r²SCAN with HSE06 band edges run on Mg3ZnO4 [P-43m], Co on Mg's site (remark: further charges may be stable) finished: no-phonon line energy for hole trapping by the defect in charge state 0 = 2.25 eV, lattice relaxation energy for hole capture by the 0 charge state = 0.82 eV, average phonon energy for hole capture in charge state 0 = 66 meV, lower bound to the Huang-Rhys S factor for hole capture at a centre in charge state 0 = 12.4, classical nonradiative hole-trapping barrier (defect charge 0 before capture) = 0.63 eV, PL peak position for radiative hole capture by the 0 charge state = 1.43 eV
r²SCAN shifted to the HSE06 gap run on Ba3CdRe2O9 [P-3m1] finished: direct optical absorption coefficient α at λ = 589 nm = 39 per μm